Simulation summary

r2SCAN predicts that CuMnYGe2 (space group I-4m2, #119) has a field gradient Vzz (Y) of 0.31 ×10²¹ V/m², a field gradient's asymmetry (Y) of 0.00, a field gradient Vzz (Mn) of -1.86 ×10²¹ V/m², a field gradient's asymmetry (Mn) of 0.00, a quadrupole coupling size (Mn) of 14.9 MHz and a highest NQR line (Mn) of 4.46 MHz.